{"compound": "hydroxylated monoclinic HfO2(-111) with terminal and bridging OH densities of 2.3 and 2.3 nm⁻² respectively", "system": "band of the bend of OH bonded to Hf and In (the higher in wavenumber of 2 such; one mode per cell) at the reacting site after the step O-H* + InMe3 → O-InMe2* + CH4, in-plane cell area of 1.3 nm²", "method": "PBEsol", "remark": "such values missed their lab check in r2SCAN+rVV10; another conformer than in r2SCAN+rVV10; noisy force constants; the product may have lower forms", "wave number (harmonic) [cm⁻¹]": 916}
{"compound": "zincblende GaAs", "system": "O_As center, charge +1, C3v symmetry, local vibrational mode: the 2nd highest of 2", "method": "r²SCAN", "remark": "may lie within the host's longitudinal optical band", "wave number within the harmonic approximation [cm⁻¹]": 290, "harmonic vibrational frequency (64-site supercell, single k-point) [cm⁻¹]": 293}
{"compound": "α-cristobalite SiO2(101) slab bearing 4.9 single silanols (≡Si-OH) per square nanometer of surface", "system": "band of the rock of CH3 bonded to N (the 2nd highest in wavenumber of 3 such; 3 modes per cell) at the reacting site after the step Mg-O-H* + Hf(NMe2)4 → Mg-O-Hf(NMe2)3* + HNMe2 (earlier: MgCp2 binds at O-H and loses Cp as CpH, then H2O replaces the grafted group's Cp with OH, releasing CpH), in-plane cell area of 1.6 nm²", "method": "r²SCAN+rVV10", "remark": "such values missed their lab check in r2SCAN+rVV10; the product may have lower forms", "intensity-weighted mean harmonic frequency [cm⁻¹]": 1155, "vibrational wavenumber in the harmonic approximation with hydrogen exchanged for deuterium [cm⁻¹]": 929}
{"compound": "β-Si3N4(0001) with 6.0 NH2 and 6.0 NH per nm²", "system": "band of the symmetric N-H stretch of weakly hydrogen-bonded NH2 bonded to Si (one mode per cell) at the reacting site before the step N-H* + B2H6 → N-B2H5* + H2, 1.5 nm² cell", "method": "r²SCAN+rVV10", "remark": "such values missed their lab check in r2SCAN+rVV10", "wave number (harmonic) [cm⁻¹]": 3499, "vibrational wavenumber in the harmonic approximation with hydrogen exchanged for deuterium [cm⁻¹]": 2529}
{"compound": "zincblende CdTe", "space_group": "F-43m, cubic", "system": "As_Te-P_Te, charge +2, C1 symmetry, local vibrational mode: the 3rd highest of 5 found about its light atoms", "method": "PBEsol at r²SCAN's lattice", "remark": "the defect has a further local mode, which wasn't calculated", "harmonic vibrational frequency (64-site supercell, single k-point) [cm⁻¹]": 272}
{"compound": "AlN(10-10), with one OH on each top Al and one H on each top N", "system": "band of the O-H stretch of weakly hydrogen-bonded OH bonded to Al and Mo (one mode per cell) at the reacting site after the step O-H* + MoO2Cl2 → O-MoO2Cl* + HCl, 0.9 nm² cell", "method": "r²SCAN+rVV10", "remark": "the product may have lower forms", "wave number (harmonic) [cm⁻¹]": 3695, "vibrational wavenumber in the harmonic approximation with hydrogen exchanged for deuterium [cm⁻¹]": 2689}
{"compound": "clean Al(111)", "system": "band of the C-H stretch of CH3 bonded to N (the lower in wavenumber of 2 such; one mode per cell) at the reacting site after the step SiMe3(NMe2) → SiMe3* + NMe2*, in-plane cell area of 1.1 nm²", "method": "rev-vdW-DF2", "remark": "such values missed their lab check in r2SCAN+rVV10; the product may have lower forms", "wave number (harmonic) [cm⁻¹]": 2830}
{"compound": "hydroxylated α-Al2O3(0001), with 15.3 bridging OH per nm²", "system": "band of the O-H stretch of hydrogen-bonded OH bonded to two Al and Ru (the lower in wavenumber of 2 such; one mode per cell) at the reacting site after the step O-H* + RuCp2 → O-Ru(C5H5)* + CpH, 1.4 nm² cell", "method": "r²SCAN+rVV10", "remark": "such values missed their lab check in r2SCAN+rVV10; the product may have lower forms", "wave number (harmonic) [cm⁻¹]": 3511, "vibrational wavenumber in the harmonic approximation with hydrogen exchanged for deuterium [cm⁻¹]": 2556}
{"compound": "Ge(111), with one H on each top Ge atom", "system": "band of the rock of CH3 bonded to N (mixed with the antisymmetric deformation of CH3 bonded to N; the highest in wavenumber of 3 such; 3 modes per cell) at the reacting site after the step Ge-H* + Hf(NMe2)4 → Ge-Hf(NMe2)3* + HNMe2, 1.2 nm² cell", "method": "r²SCAN+rVV10", "remark": "the product may have lower forms", "intensity-weighted mean harmonic frequency [cm⁻¹]": 1285}
{"compound": "clean Mo(110)", "system": "gain peak (mostly the antisymmetric C-H stretch of CH3 bonded to Al) in the infrared difference spectrum (after less before, reacting groups only, field normal to the surface, 20 cm-1 line width) of the step AlHMe2 → AlMe2* + H*, in-plane cell area of 1.1 nm²", "method": "r²SCAN+rVV10", "remark": "such values missed their lab check in r2SCAN+rVV10; the product may have lower forms", "wave number (harmonic) [cm⁻¹]": 3094}
{"compound": "bare Ru(0001)", "system": "band of the C-H stretch of CH3 bonded to N (the 3rd highest in wavenumber of 3 such; one mode per cell) at the reacting site after the step SiMe3* → SiMe2* + Me* (earlier: SiMe3(NMe2) dissociates at its bond to NMe2), 1.0 nm² cell", "method": "PBEsol", "remark": "such values missed their lab check in r2SCAN+rVV10; the product may have lower forms", "wave number (harmonic) [cm⁻¹]": 2624}
{"compound": "a-InGaZnO4 terminated by OH at an areal density of 6.9 nm⁻²", "system": "band of the bend of OH bonded to Ga (the lower in wavenumber of 2 such; one mode per cell) at the reacting site after the step O-H* + O-AlMe2* → (O)2AlMe* + CH4 (earlier: AlMe3 monomer binds at O-H and loses Me as CH4), in-plane cell area of 1.2 nm²", "method": "r²SCAN+rVV10", "remark": "such values missed their lab check in r2SCAN+rVV10; one small patch, and a learned potential made the glass; noisy force constants; the product may have lower forms", "wave number (harmonic) [cm⁻¹]": 820, "vibrational wavenumber in the harmonic approximation with hydrogen exchanged for deuterium [cm⁻¹]": 591}
{"compound": "H/Si(110) (H-capped everywhere but the reacting site)", "system": "band of the antisymmetric deformation of CH3 bonded to Si (2 modes per cell) at the reacting site after the step SiH3CH3(g) → SiH3* + CH3* (at two bonded surface atoms (bare Si and bare Si)), in-plane cell area of 1.3 nm²", "method": "rev-vdW-DF2", "remark": "the product may have lower forms", "intensity-weighted mean harmonic frequency [cm⁻¹]": 1394}
{"compound": "ordered Hf0.5Zr0.5O2", "space_group": "Pc, monoclinic", "system": "W_Hf-H_i, polar orthorhombic phase, Hf and Zr in alternate (001) planes, charge -2, C1 symmetry, local vibrational mode: the 2nd highest of 3", "method": "PBEsol at r²SCAN's lattice", "wave number within the harmonic approximation [cm⁻¹]": 1278}
{"compound": "bixbyite Y2O3", "system": "Si_Y-Va_O, charge -1, C1 symmetry, local vibrational mode: the highest of 2, an asymmetric O-Si-O stretch", "method": "RPBE at r²SCAN's lattice", "remark": "its lab check passed, but had no case like this", "wave number within the harmonic approximation [cm⁻¹]": 686}
{"compound": "Si0.5Ge0.5(100)-(2×1), with one H on each dimer atom", "system": "band of the bend of GeH bonded to three Si (2 modes per cell) at the reacting site after the step Si-H* + Hf(NEtMe)4 → Si-Hf(NEtMe)3* + HNEtMe, 1.2 nm² cell", "method": "rev-vdW-DF2", "remark": "one random arrangement of the alloy; the product may have lower forms", "intensity-weighted mean harmonic frequency [cm⁻¹]": 555}